First-principles data

r2SCAN predicts that europium disilicide (P6/mmm) has an interband ε2 (0.5 eV) of 73, an interband ε2 (0.75 eV) of 61, an interband ε2 (1 eV) of 57, an interband ε2 (1.25 eV) of 43, an interband ε2 (1.5 eV) of 33 and an interband ε2 (2 eV) of 15.
r2SCAN gives Ba2PtInO6 (R-3m) a states at the Fermi level of 0.48 per eV per atom.
r2SCAN gives SrCuSn4 (P21/m) a states at Fermi level with spin-orbit coupling of 0.43 per eV per atom.
r2SCAN+rVV10 predicts that Rb4HBr2Cl (P2/m) has an electron mass (along b) of 0.64 m_e, an electron mass (at 10° from [101]) of 1.9 m_e and an electron mass (at 10° from [10−1]) of 3.6 m_e.
r2SCAN+rVV10 gives C18H20N8O2Pd (P-1) a mean Bader basin volume (Pd) of 18.6 Å³, a mean Bader basin volume (C) of 9.4 Å³, a mean Bader basin volume (O) of 15.2 Å³, a mean Bader basin volume (N) of 17.5 Å³ and a mean Bader basin volume (H) of 5.0 Å³.
r2SCAN predicts that YSc2ZnN (P4/mmm) (remark: metallic, and in good metals electrons carry most of the heat) has a bulk over shear modulus of 1.38, a longitudinal sound speed of 6.58 km/s, a transverse sound speed of 3.99 km/s, a mean sound speed of 4.41 km/s, a Debye temperature of 497 K and a minimum lattice thermal conductivity of 1.2 W/(m K).
HSE06 gives Sr2PI (R-3m) a computed band gap of 2.3 eV.
HSE06 predicts that Rb2NaLuI6 (Fm-3m) has a computed least direct gap of 4.41 eV, a computed band gap with spin-orbit coupling of 4.15 eV and a computed least direct gap with spin-orbit coupling of 4.15 eV.